Simulation summary

| Formula | Space group | System | Theory | Remark | Result |
|---|---|---|---|---|---|
| Zn2GeTiP4 | I-4, tetragonal | - | SevenNet-0 (machine-learned potential) | - | stiffness matrix element C44 15.42 GPa; Poisson's ratio (Hill) 0.402; aggregate compressional wave velocity VP 4.676 km/s; aggregate shear-wave velocity VS 1.893 km/s; Debye temperature ΘD from the average sound velocity 230.5 K |
| Pd3Sn4 | R-3m, rhombohedral | - | PET-MAD-S 1.6 (machine-learned potential) | - | stiffness matrix element C44 43.80 GPa; Poisson's ratio (Hill) 0.359; aggregate compressional wave velocity VP 3.863 km/s; aggregate shear-wave velocity VS 1.810 km/s; Debye temperature ΘD from the average sound velocity 219.2 K |
| MoBO4 | I-4, tetragonal | - | PET-OMat-S (machine-learned potential) | doubtful: it relaxed to a cell whose proportions differ from the given one's by over 8% | stiffness matrix element C44 11.84 GPa; Poisson's ratio (Hill) 0.242; aggregate compressional wave velocity VP 3.294 km/s; aggregate shear-wave velocity VS 1.922 km/s; Debye temperature ΘD from the average sound velocity 256.1 K |
| Mg6SnAl | P4/mmm, tetragonal | - | DFT (PBEsol) | doubtful: the k-mesh, or the interpolation on it, may be too coarse | stiffness matrix element C44 19.50 GPa |
| Co2Pt2Cu3 | R3m | - | MACE-MPA-0 (machine-learned potential) | - | stiffness matrix element C44 54.37 GPa; Poisson's ratio (Hill) 0.327; aggregate compressional wave velocity VP 4.621 km/s; aggregate shear-wave velocity VS 2.344 km/s; Debye temperature ΘD from the average sound velocity 331.9 K |
| Ba2CaSb2 | P-3m1, trigonal | - | PET-OMat-S (machine-learned potential) | - | stiffness matrix element C44 14.48 GPa; Poisson's ratio (Hill) 0.364; aggregate compressional wave velocity VP 2.839 km/s; aggregate shear-wave velocity VS 1.314 km/s; Debye temperature ΘD from the average sound velocity 126.9 K |
| CoWSb2 | P63/mmc, hexagonal | - | hybrid DFT (HSE06) | - | stiffness matrix element C44 132.6 GPa; Poisson's ratio (Hill) 0.282; aggregate compressional wave velocity VP 4.909 km/s; aggregate shear-wave velocity VS 2.705 km/s; Debye temperature ΘD from the average sound velocity 342.8 K |
| NbMoSi2C4 | P3m1, trigonal | - | MACE-MPA-0 (machine-learned potential) | - | stiffness matrix element C44 59.01 GPa; Poisson's ratio (Hill) 0.323; aggregate compressional wave velocity VP 7.205 km/s; aggregate shear-wave velocity VS 3.684 km/s; Debye temperature ΘD from the average sound velocity 534.2 K |
| Pt3Ni4 | R3, rhombohedral | - | EAM (force field) | - | stiffness matrix element C44 46.70 GPa; Poisson's ratio (Hill) 0.378; aggregate compressional wave velocity VP 4.194 km/s; aggregate shear-wave velocity VS 1.858 km/s; Debye temperature ΘD from the average sound velocity 270.7 K |
| Hf3Ga2 | P4/mbm | on the lattice of Hf3Si2 | SevenNet-l3i5 (machine-learned potential) | - | stiffness matrix element C44 58.87 GPa; Poisson's ratio (Hill) 0.375; aggregate compressional wave velocity VP 4.319 km/s; aggregate shear-wave velocity VS 1.931 km/s; Debye temperature ΘD from the average sound velocity 246.8 K |
| PbCrF6 | R-3 | - | PET-OMat-S (machine-learned potential) | - | stiffness matrix element C44 13.55 GPa; Poisson's ratio (Hill) 0.113; aggregate compressional wave velocity VP 2.277 km/s; aggregate shear-wave velocity VS 1.504 km/s; Debye temperature ΘD from the average sound velocity 188.0 K |
| HfRh | P4/mmm, tetragonal | - | DFT (PBEsol) | - | stiffness matrix element C44 59.79 GPa |
| PuAu5 | P6/mmm, hexagonal | - | PET-OMat-S (machine-learned potential) | - | stiffness matrix element C44 12.95 GPa; Poisson's ratio (Hill) 0.395; aggregate compressional wave velocity VP 2.913 km/s; aggregate shear-wave velocity VS 1.212 km/s; Debye temperature ΘD from the average sound velocity 147.6 K |
| magnesium hexafluorogermanate | P-31c, trigonal | - | SevenNet-0 (machine-learned potential) | - | stiffness matrix element C44 44.96 GPa; Poisson's ratio (Hill) 0.156; aggregate compressional wave velocity VP 4.879 km/s; aggregate shear-wave velocity VS 3.114 km/s; Debye temperature ΘD from the average sound velocity 443.3 K |
| V7Ru | I4/mmm | - | MACE-MPA-0 (machine-learned potential) | - | stiffness matrix element C44 53.11 GPa; Poisson's ratio (Hill) 0.359; aggregate compressional wave velocity VP 6.564 km/s; aggregate shear-wave velocity VS 3.076 km/s; Debye temperature ΘD from the average sound velocity 433.4 K |
| Ba2HfSe4 | I4/mmm | - | PET-MAD-S 1.6 (machine-learned potential) | - | stiffness matrix element C44 18.91 GPa; Poisson's ratio (Hill) 0.277; aggregate compressional wave velocity VP 3.751 km/s; aggregate shear-wave velocity VS 2.084 km/s; Debye temperature ΘD from the average sound velocity 219.7 K |
| Ta4IrRhAl6 | P-3m1, trigonal | - | PET-OMAD-S (machine-learned potential) | - | stiffness matrix element C44 103.1 GPa; Poisson's ratio (Hill) 0.263; aggregate compressional wave velocity VP 5.322 km/s; aggregate shear-wave velocity VS 3.016 km/s; Debye temperature ΘD from the average sound velocity 403.9 K |
| Ca2ZnO3 | P-3m1, trigonal | - | rigid-ion Morse (force field) | - | stiffness matrix element C44 82.32 GPa; Poisson's ratio (Hill) 0.318; aggregate compressional wave velocity VP 6.776 km/s; aggregate shear-wave velocity VS 3.501 km/s; Debye temperature ΘD from the average sound velocity 509.0 K |
| TiPtSn | P63/mmc, hexagonal | - | PET-MAD-S 1.6 (machine-learned potential) | - | stiffness matrix element C44 53.28 GPa; Poisson's ratio (Hill) 0.359; aggregate compressional wave velocity VP 4.331 km/s; aggregate shear-wave velocity VS 2.029 km/s; Debye temperature ΘD from the average sound velocity 262.3 K |
| Mn3Co4Ga | P4/mmm | - | SevenNet-l3i5 (machine-learned potential) | - | stiffness matrix element C44 134.3 GPa; Poisson's ratio (Hill) 0.203; aggregate compressional wave velocity VP 4.548 km/s; aggregate shear-wave velocity VS 2.775 km/s; Debye temperature ΘD from the average sound velocity 402.6 K |
| Hf3Co8Au | R3m, rhombohedral | - | MACE-MPA-0 (machine-learned potential) | - | stiffness matrix element C44 61.91 GPa; Poisson's ratio (Hill) 0.336; aggregate compressional wave velocity VP 4.657 km/s; aggregate shear-wave velocity VS 2.316 km/s; Debye temperature ΘD from the average sound velocity 325.3 K |
| NiAl2 | Fm-3m | - | DFT-LDA | - | stiffness matrix element C44 55.90 GPa; Poisson's ratio (Hill) 0.302; aggregate compressional wave velocity VP 6.909 km/s; aggregate shear-wave velocity VS 3.682 km/s; Debye temperature ΘD from the average sound velocity 502.1 K |
| MgSn3N4 | I4/mmm, tetragonal | - | MACE-MPA-0 (machine-learned potential) | - | stiffness matrix element C44 54.88 GPa; Poisson's ratio (Hill) 0.319; aggregate compressional wave velocity VP 5.401 km/s; aggregate shear-wave velocity VS 2.785 km/s; Debye temperature ΘD from the average sound velocity 392.3 K |
| CoIr2Pd2 | I4/mmm, tetragonal | - | MACE-MPA-0 (machine-learned potential) | - | stiffness matrix element C44 130.9 GPa; Poisson's ratio (Hill) 0.309; aggregate compressional wave velocity VP 5.025 km/s; aggregate shear-wave velocity VS 2.644 km/s; Debye temperature ΘD from the average sound velocity 364.4 K |